At the WC level, GeSi3 (#160) (+1.6% (0001) biaxial strain, out-of-plane dimension fixed) shows a calculated VBM–CBM gap of 0.44 eV.